ZrSiO4 [I41/amd], La on Zr's site next to P on Si's site, charge 0, atom: P with 4 O at 1.53 to 1.55 Å, part of the defect / r2SCAN meta-GGA / net Bader charge on P in the ground state: 3.76 e
IrSi [No. 62], P(i) migration, resting state: P_Si + kicked-out Si, values at the highest TS for 3D diffusion, P coordination: 4 Si + 6 Ir, off-lattice host Si / r2SCAN meta-GGA / q_Bader(P): -0.23 e / Bader atomic volume of phosphorus: 11.2 Å3